Simulation summary

When a surface O atom (bonded to H and Al, and to Zn of the adsorbate; 0.2 Å below the adsorbate-free surface's top heavy atom) beside reacted ZnEt2 (split into C2H5Zn (on O) and C2H5 (on Al)) on non-crystalline Al2O3 carrying 7.2 OH per nm² of surface (adsorbed at a surface density of 0.45 × 10¹⁴ per cm²) is calculated with PBEsol ΔSCF on r²SCAN+rVV10 geometries (remark: its lab check passed, but had no case like this; one small patch, and a learned potential made the glass; the surface is metastable, as it has a lower form; other products may be lower), the O 1s XPS binding energy referred to the vacuum level of the surface before adsorption and calibrated to a single measured peak is 537.16 eV and the oxygen 1s core-electron binding energy shift (ΔCEBE) from the same level in the substrate is 1.12 eV.